DFT results

r²SCAN+D3(BJ) run on C5H4N2O3Se2 (space group P-1), at 2 GPa finished: me* = 1.71 m_0
PET-OMat-S (machine-learned potential) run on VHfO4 (space group P-421m) finished: lowest optical-branch frequency at the BZ center (negative for an imaginary mode) = 99.47 cm⁻¹
r²SCAN run on Ga4B2N4AsP (space group Cm) finished: a-axis length = 5.717 Å, length of lattice vector b = 9.347 Å, c-axis lattice parameter = 5.716 Å, density = 5.388 g/cm^3, mean NN distance = 1.797 Å, conventional-cell β = 111.1 degrees
HSE06 run on In4Ag4Se5S3 (space group P1) finished: calculated energy gap = 1.34 eV
PBEsol run on In2AgAu (space group P3m1), at 3 GPa finished: density of states N(E) averaged over approximately EF ± 0.2 eV = 0.328 states/eV per atom
HSE06+D3(BJ) run on C4H9NO4Se (space group Pc), +0.8% biaxial strain in the (001) plane (remark: doubtful: the cell may not be fully relaxed) finished: me* = 2.25 m_0
r²SCAN run on lithium hexafluorostannate (Li2SnF6) (space group P321), +1% biaxial strain in the (10-10) plane finished: c-axis lattice parameter = 4.682 Å, density = 3.982 g/cm^3, mean NN distance = 1.963 Å, minimum first-shell distance around Sn = 1.969 Å, maximum distance from Sn to its first-shell neighbors = 1.978 Å, strain perpendicular to the (10-10) plane = -0.736 %
r²SCAN run on AlAuZnTe4 (space group I-4) finished: density of states N(E) averaged over approximately EF ± 0.2 eV = 0.781 states/eV per atom
PET-MAD-S 1.6 (machine-learned potential) run on Nb2MgS4 (space group Imm2), at 4 GPa finished: average volume per atom = 17.8 Å³/atom
PBEsol run on Y6N5F (space group C2/m), +1% biaxial strain in the (001) plane finished: density of states N(E) averaged over approximately EF ± 0.4 eV = 0.206 states/eV per atom, energy difference ΔE with respect to the unstrained lattice = 2.686 meV per atom, mean in-plane stress σ∥ (positive = tensile) = 3.100 GPa
MACE-MPA-0 (machine-learned potential) run on Zr3TiSe (space group Pm-3m) finished: elastic constant C11 = 208.2 GPa, elastic constant C12 = 33.12 GPa, elastic constant C44 = -0.81 GPa
HSE06 run on WTa2Hf3N6 (space group P3m1) finished: density of states N(E) averaged over approximately EF ± 0.4 eV = 0.243 states/eV per atom